r2SCAN gives Ba2NI (P63/mmc) an electronic part of the relative permittivity at the r²SCAN level of 5.67.
r2SCAN predicts that Cd2 O6 Rb2 Te1 (C2/m) has an electronic part of the relative permittivity at the r²SCAN level of 3.28.
r2SCAN gives B-Ta2O5 (C2/c) an electronic part of the relative permittivity at the r²SCAN level of 5.14. In experiments on Ta2O5 (phase not stated), the electronic permittivity is 4.84 (refractive index squared).
r2SCAN gives Al1 Li1 O6 Te2 (P3m1) an electronic part of the relative permittivity at the r²SCAN level of 3.54.
r2SCAN predicts that As4 Cu1 Ga1 Si2 (I-42m) has an electronic part of the relative permittivity at the r²SCAN level of 14.60.
r2SCAN predicts that LaTaON2 (Cc) has an electronic part of the relative permittivity at the r²SCAN level of 8.83.
r2SCAN predicts that ordered Cd0.5Zn0.5O (I-42d) has an electronic part of the relative permittivity at the r²SCAN level of 6.36.
r2SCAN predicts that Hf1 O3 Pb1 (R3c) has an electronic part of the relative permittivity at the r²SCAN level of 5.52.